Simulation summary

GaN, interstitial Ir, charge 0, spin 1/2, about Cs symmetry, nucleus: N with 4 Ga at 1.91 to 2.06 Å and 1 Ir at 2.44 Å, 2.44 Å from the atom with the most spin; r2SCAN on HSE06 geometries; quadrupolar coupling constant CQ for nitrogen-14: -0.71 MHz; N↑ − N↓ in the atom's Voronoi cell: 0.052 electrons
reaction Si2Cl6* → 2 SiCl3* on Si-terminated C54-TiSi2(111) precovered with 3.3 (Cp) per nm², surface cell area 1.82 nm²; harmonic transition-state theory on RPBE//rev-vdW-DF2 (remark: only an estimate, as no saddle converged; may be too fast, as any rise to the separated fragments isn't counted); log10(sr) at 300 °C, with sr the reactive sticking coefficient without blocking by the layer: -28.1
hydroxylated monoclinic HfO2(-111), with 2.3 terminal OH, 2.3 bridging OH and 2.3 H2O per nm², C atom (bonded to 2 H, C and S) of intact adsorbed EtSH, coverage 0.76 per nm²; PBEsol ΔSCF on r2SCAN+rVV10 geometries (remark: its lab check passed, but had no case like this); C 1s BE (vs. E_vac of the adsorbate-free surface, one-point calibration to experiment): 290.54 eV
reaction AlH(N(CH3)2)2* → Al(N(CH3)2)2* + H* on Al-terminated NiAl(100); RPBE//rev-vdW-DF2; forward activation barrier from the adsorbed reactant: 0.48 eV; saddle-point energy with respect to the gaseous reactant: -1.47 eV
dissociation of adsorbed NH3 into adsorbed NH2 and H on C2H5-precovered Ru(0001) (3.9 C2H5 per nm²), surface cell area 1.02 nm²; optB88-vdW//rev-vdW-DF2 (remark: not checked against measurements); reaction energy at infinite separation of the adsorbed species: -0.21 eV
amorphous In-Ga-Zn-O (In:Ga:Zn = 2:3:1), O atom (bonded to 1 In, 1 Ga and 1 Zn; 2.85 Å from the defect) at an O vacancy (charge +2; the missing O was bonded to 2 Ga and 1 Zn; nearest metals Zn at 2.2 Å, In at 2.5 Å, Ga at 2.7 Å, Ga at 3.0 Å and Zn at 3.2 Å); HSE06 on r2SCAN geometries (remark: such values missed their lab check; a learned potential made the glass); ¹⁷O quadrupole coupling C_Q (eQV_zz/h): 6.35 MHz
gaseous PtI, name: platinum monoiodide; G0W0@ωB97X-D3(BJ)//ωB97X-D3(BJ) (remark: not checked against measurements); binding energy of occupied level 1, counted from the highest, with levels of like energy grouped: 8.8 eV; binding energy of occupied level 2, counted from the highest, with levels of like energy grouped: 9.5 eV; binding energy of occupied level 3, counted from the highest, with levels of like energy grouped: 9.8 eV; binding energy of occupied level 4, counted from the highest, with levels of like energy grouped: 10.3 eV; binding energy of occupied level 5, counted from the highest, with levels of like energy grouped: 11.1 eV; binding energy of occupied level 6, counted from the highest, with levels of like energy grouped: 11.3 eV
HfSiO4 (I41/amd), complex of a Ti substitutional on Hf and an Al substitutional on Si, charge +2, spin 3/2, about C1 symmetry, nucleus: O with 1 Si at 1.66 Å and 1 Hf at 2.11 Å, 3.49 Å from the atom with the most spin; HSE06; p-orbital spin population in the atom's PAW sphere: 0.530 electrons
bare (110)-oriented surface of rutile-structured TiO2, Cl atom (in Cl3Si; bonded to Si, and to Ti of the surface; Cl-Si 2.18 Å, Cl-surface Ti 2.66 Å) of the adsorbed product of the step Si2Cl6 → SiCl3* + SiCl3* (SiCl3 = trichlorosilyl), at a coverage of 0.87/nm²; HSE06 ΔSCF on r2SCAN+rVV10 geometries (remark: its lab check passed, but had no case like this; the product may have lower forms); Cl 2p3/2 BE (vs. E_vac of the adsorbate-free surface, one-point calibration to experiment): 204.75 eV
bare (001) face of silicon in its (2×1) phase, reaction GeH3SiH3(g) → GeH2SiH3* + H* (dissociative adsorption) at facing atoms of two dimer rows (bare Si and bare Si), 2.36 nm² supercell; r2SCAN+rVV10 (remark: not checked against measurements); ΔE_ads of the pre-reaction complex (negative when bound): -0.74 eV
gaseous AsMe2(tBu), name: (tert-butyl)dimethylarsine; G0W0@ωB97X-D3(BJ)//ωB97X-D3(BJ) (remark: not checked against measurements); binding energy of occupied level 14, counted from the highest, with levels of like energy grouped: 22.2 eV; binding energy of occupied level 15, counted from the highest, with levels of like energy grouped: 23.0 eV; binding energy of occupied level 16, counted from the highest, with levels of like energy grouped: 25.4 eV
H at an interstitial site in amorphous In-Ga-Sn oxide (In:Ga:Sn = 4:1:1 at. ratio), 155-atom cell, configuration 4; DD-PBE0 + transition-state theory with r2SCAN prefactors (remark: a learned potential made the glass; the activation energy is too high, to judge by measurements on In-Ga-Zn oxides); activation energy of the defect diffusion coefficient, charge +1, 100–400 °C: 1.50 eV; log₁₀(D₀ / cm² s⁻¹) for charge state +1, 100–400 °C: -0.7
combined attack of H3PO4 and H3O⁺ on a Si(OSiH3)2(OH)-OH cluster representing SiO2 with Si–O bond rupture in aqueous medium, associative route in 1 M pre-associated etchant with 3 extra explicit solvent waters, an alternative to the lowest-lying route located; PBE0-D3(BJ)/SMD//B3LYP-D4 (remark: this method missed its lab check); overall free-energy barrier ΔG‡ (25 °C, largest climb from the reactants or any earlier minimum): 64.9 kJ mol⁻¹
α-Al2O3 (R-3c), interstitial Ni, charge -1, spin 1/2, about C1 symmetry, nucleus: Al with 6 O at 1.91 to 2.01 Å and 1 Ni at 2.22 Å, 2.22 Å from the atom with the most spin; HSE06 (remark: this charge is never the stable one; the isotropic part lacks core polarization); isotropic component of the aluminum-27 hyperfine interaction: 161 MHz; b(²⁷Al) = (A∥ − A_iso)/2: 6.87 MHz
reaction Hf(cyclo[CCHCHCHCH])CpCl2* → HfCpCl2* + cyclo[CCHCHCHCH]* on Si-terminated HfSi(210) (axes b < c < a); RPBE//rev-vdW-DF2 (remark: this method puts whole depositions too far uphill; an adsorbate's ring lies on the surface, and has nearly left its metal); reaction energy at infinite separation of the adsorbed species: -0.77 eV
layered hexagonal (held flat) GaN with Mg on 16.7% of the cation sites and Ti on 16.7% of the cation sites, clamped to the wurtzite phase's (0001) plane at 0% biaxial strain, one quasi-random Ga32Mg8Ti8N48 cell; r2SCAN (remark: the same calculation in HSE06 missed its lab check); calculated bandgap (counting any defect levels): 1.34 eV
bixbyite Y2O3, Zn substitutional on Y, charge 0, spin 1/2, on the Y site with 6 O at a mean 2.28 Å, about C1 symmetry, nucleus: O with 1 Zn at 2.21 Å and 3 Y at 2.29 to 2.33 Å, 2.95 Å from the atom with the most spin; PBEsol on HSE06 geometries (remark: a lower, rearranged state exists); ¹⁷O hyperfine coupling (Axx + Ayy + Azz)/3: -3.08 MHz; uniaxial hyperfine constant b of the oxygen-17 nucleus (A∥ = a + 2b): -11.2 MHz; ¹⁷O CQ: -2.79 MHz; N↑ − N↓ in the atom's Voronoi cell: 0.074 electrons
amorphous In-Ga-Zn oxide (In:Ga:Zn = 2:1:3), O atom (bonded to 4 In; 3.23 Å from the defect) at an O vacancy (charge +2; the missing O was bonded to 3 In and 1 Ga; nearest metals In at 2.2 Å, In at 2.3 Å, In at 2.5 Å, Ga at 2.6 Å and Ga at 3.1 Å); r2SCAN (remark: such values missed their lab check; a learned potential made the glass; the sign means little, as η is near 1); ¹⁷O quadrupole coupling C_Q (eQV_zz/h): 3.00 MHz; quadrupolar asymmetry: 0.91
MgCl2(10-14) slab, reaction Mg(PF3)* + 2 Cl* → Mg vacancy + MgCl2(PF3)(g) at a top Mg atom (originally bonded to 5 Cl), 1.56 nm² surface cell; HSE06-D3(BJ)//r2SCAN+rVV10 (remark: not checked against measurements); energy required for desorption of the etch product: 3.58 eV
N-doped Si3Ge (P-4m2, 2.08% of Ge sites substituted, 2.5×10²⁰ cm⁻³), long-range-ordered alloy, q = 0 dopant with periodic images, r2SCAN lattice of the undoped host, site point group m, no SOC; TASK on r2SCAN geometries (remark: not checked against measurements; another form is close in energy, and other methods may prefer it; one dopant per cell can't show mixed charge states); free carriers per dopant in the host bands: 0.00
pristine Ta(110), ordered monolayer of the amine C4H11N (R-NH2 → RNH2*, R = butyl), areal density 5.21 nm⁻², 2-molecule supercell; r2SCAN+rVV10 on rev-vdW-DF2 geometries (remark: not checked against measurements); per-molecule reaction energy ΔEr (from the uncoated surface and gaseous reactant, ΔEr < 0 favorable): -1.25 eV; substrate work function before coating: 5.00 eV
Cl-adsorbed Au(100) (θ = 17.8 Cl/nm², initially adsorbate-free surface), reaction Cl(g) → Cl(surface), 1.34 nm² surface cell; r2SCAN+rVV10 (remark: this method missed its lab check; a lower structure may exist; a rebuilt layer, which a real surface needn't reach); average reaction energy from zero to this coverage: -2.13 eV
V monomer on bare TaC(100); transition-state theory on rev-vdW-DF2 with r2SCAN+rVV10's prefactor (remark: the same calculation in r2SCAN+rVV10 missed its lab check on barriers); single-path hopping rate in the most favourable direction at 25 °C: 3.2e+08 s⁻¹; single-path hopping rate in the most favourable direction at 100 °C: 1.5e+09 s⁻¹; single-path hopping rate in the most favourable direction at 250 °C: 8.6e+09 s⁻¹; single-path hopping rate in the most favourable direction at 400 °C: 2.3e+10 s⁻¹
zircon (ZrSiO4), W substitutional on Zr; r2SCAN; shortest W–O bond length, q = +2: 1.99 Å; off-center distance of the W dopant, charge state +2: 0.00 Å; shortest W–O bond length, q = -1: 2.08 Å; off-center distance of the W dopant, charge state -1: 0.24 Å
α-quartz SiO2 (P3221), complex of a S substitutional on O and a C substitutional on Si, most stable configuration of each charge state; r2SCAN (remark: the supercell may bias an open shell's anisotropy; not checked against measurements); formation energy shift per percent of tensile biaxial (001) strain, q = +1, at EF = EV: -1 meV/%; strain derivative of the defect formation energy for uniaxial stress along [100] (tensile strain positive), charge state +1, EF at the VBM, minimum over defect orientations: -55 meV/%; upper limit over orientations of the formation energy vs. tensile strain slope, uniaxial stress along [100], charge +1, Fermi energy at the valence band edge: 61 meV/%
clean MgO(100) surface, ordered monolayer of the amine C6H7N (R-NH2 → RNH2*, R = phenyl), areal density 3.25 nm⁻², 2-molecule supercell; BEEF-vdW on rev-vdW-DF2 geometries (remark: this kind of calculation missed its lab check; such changes were mostly too negative); WF shift vs. uncoated substrate (flat-band vacuum-level step): -0.59 eV
GaP, Ir substitutional on Ga, total magnetic moment 0 μB for q = 0 and 1 μB for q = -1, metastable configuration at q = -1; HISS (remark: the spin is unsure); ΔQ (0/-1): 1.83 amu^½ Å; ΔR_max between charge states 0 and -1: 0.09 Å
Cl-covered Ge(001)-2×1, neutral Pb atom on Ge's site, 1.28 nm² cell; RPBE//r2SCAN+rVV10 (remark: r2SCAN+rVV10 missed its lab check); segregation energy from the ninth to the top atomic layer, negative if favourable: -0.25 eV; ΔE_seg (L9 → L2), <0 favourable: -0.12 eV; segregation energy from the ninth to the third atomic layer (between the dimer rows), negative if favourable: -0.18 eV; third-layer segregation energy under a dimer row, referenced to the ninth layer, negative if favourable: 0.02 eV; segregation energy to the 4th atomic layer from the 9th, between the dimer rows (negative = energetically favored): -0.15 eV; ΔE_seg (L9 → L4, sub-dimer-row site), <0 favourable: 0.10 eV
GeSe (amorphous), reaction Ge-Se + HF → Ge-F + H-Se of one molecule with one Ge-Se bond, for the bond with the lowest-energy transition state found; r2SCAN on r2SCAN+rVV10 geometries (remark: barely checked against measurements; a learned potential made the glass; probably about 0.2 eV too low, to judge by coupled cluster on molecules; the attacked bond doesn't fully break); barrier height from the molecule's lowest-energy configuration adjacent to the bond: 0.57 eV
amorphous Ga-Zn mixed oxide with a molar Ga-to-Zn ratio of 1:2, O atom (neighbours Zn at 1.89 Å (which has 4 O), Zn at 1.92 Å (4 O), Zn at 1.94 Å (3 O), Zn at 2.14 Å (4 O); 3.03 Å from the defect) at interstitial H (charge -1; as H on metal; nearest metals Zn at 1.6 Å, Zn at 2.0 Å, Zn at 2.7 Å, Zn at 2.9 Å and Zn at 3.0 Å); HSE06 on r2SCAN geometries (remark: such values missed their lab check; a learned potential made the glass; usually not the lowest form at this charge; includes a lasting rearrangement of the glass; the sign means little, as η is near 1); ¹⁷O quadrupole coupling C_Q (eQV_zz/h): -3.53 MHz; quadrupolar asymmetry: 0.96
ZrAl3 (I4/mmm), freestanding 0.44 nm (101) film, D0₂₃, 9 atomic layers, symmetric Al termination, cleaved 0.49 Å above the next Al plane, 300 K, transport along [010]; r2SCAN (remark: not checked against measurements; the relaxation wasn't fully converged; magnetic here, unlike the bulk, perhaps spuriously; functionals differ widely on its moments); ballistic conductance per unit width G/W: 2.97 G₀/nm; specific ballistic conductance Gb/A: 0.526 ×10¹⁵ S/m²; per-area ballistic conductance ratio (G/A)/(G/A)_bulk: 1.21; bulk-normalized conductivity (CRTA, same τ as bulk): 0.612; ratio of majority-spin to total ballistic conductance: 54 %
monoclinic ZrO2, complex of a Si substitutional on Zr and a C substitutional on O, charge +1, spin 1/2, on the O site with 4 Zr at a mean 2.21 Å, about C1 symmetry, nucleus: Zr with 7 O at 2.02 to 2.31 Å, 3.21 Å from the atom with the most spin; HSE06 (remark: this charge is never the stable one; the isotropic part is numerically unsure by about 3 MHz; the isotropic part lacks core polarization); ⁹¹Zr principal hyperfine coupling constant of smallest magnitude: -8.03 MHz; intermediate-magnitude principal value of the ⁹¹Zr hyperfine tensor: -8.46 MHz; largest-magnitude principal value of the ⁹¹Zr hyperfine tensor: -12.1 MHz